DFT results

compound  symmetry  case  functional  remark  result  expt.
monoclinic potassium cobalt fluoride (K$_{3}$CoF$_{6}$)  P2$_{1}$/c, no. 14  -  r2SCAN+U  -  ΔE for F$_{2}$ release 4.64 eV per molecule; first-step weight loss due to F$_{2}$ release 6.5 %  -
orthorhombic RbMg$_{2}$Se$_{2}$Br  Pmc2$_{1}$, no. 26  -  r2SCANh  -  V/N 30.3 Å³/atom  -
Li2HfTeO6  R3  -  r2SCAN+D3  -  V/N 10.4 Å³/atom  -
Ra2SrBi2  P-3m1  -  DFT-HSE06  -  theoretical band gap 0.34 eV  -
2H delafossite CuInO$_{2}$  -  -  DFT-r2SCAN  -  enthalpy of formation -1.32 eV atom⁻¹  -
monoclinic gallium aluminum oxide (Ga$_{2}$Al$_{4}$O$_{9}$)  C2/m, no. 12  -  DD-r2SCANH with spin-orbit coupling  -  E$_{g}$^dir − E$_{g}$ (DD-r2SCANH) 0.12 eV  -
orthorhombic scandium cobalt carbide (ScCo$_{3}$C)  Cmcm, no. 63  -  DFT-r2SCAN  -  K$_{0}$ 168 GPa  -
monoclinic CoSiSe  P2$_{1}$/c, no. 14  -  DFT-r2SCAN  -  net spin moment 0.00 μB/atom  -
tetragonal cesium silver chromium sulfide (Cs$_{2}$Ag$_{2}$CrS$_{4}$)  P4$_{2}$/mcm, no. 132  -  PBEsol+DMFT at 600 K, paramagnetic  -  largest single-axis instantaneous local moment from dynamical mean-field theory 2.58 Bohr magnetons; largest screened local moment along one axis from paramagnetic DMFT 2.1 Bohr magnetons; E$_{g}$ (DMFT, paramagnetic) 0.4 eV  -
dimorphite (As$_{4}$S$_{3}$)  -  -  r2SCAN+D4  -  enthalpy of formation -0.13 eV atom⁻¹  -
orthorhombic manganese chromium sulfide (Mn$_{4}$CrS$_{5}$)  Cmc2$_{1}$, no. 36  -  r2SCAN+rVV10  -  theoretical band gap 0.25 eV  -
Hf3Ta3NiGa2  P-62m  -  DFT-r2SCAN  -  V/N 17.8 Å³/atom  -
rhombohedral vanadium chromium boride (V$_{3}$Cr$_{2}$B$_{12}$)  R-3m, no. 166  -  DFT-r2SCAN  -  modulus of rigidity 239 GPa; E-modulus 549 GPa  -
Sc2CoNi3Si4  P-4m2  -  DFT-r2SCAN  -  calculated density 5.30 g/cm^3; cohesive energy 5.33 eV atom⁻¹; total density of states (TDOS) at E$_{F}$ 0.532 per eV per atom  -
rhombohedral chromium vanadium oxide (CrVO$_{3}$)  R-3, no. 148  transition: Néel  r2SCAN+U fit to orders, Monte Carlo  -  Néel temperature T$_{N}$ from a fit to the energies of magnetic orderings 144 K  CrVO3 (phase not stated): Néel temperature 163 K (approximate)
rhombohedral thulium scandium oxide (TmScO$_{3}$)  R32, no. 155  -  DFT-HSE06  4f levels left out  theoretical lowest direct bandgap 6.38 eV  -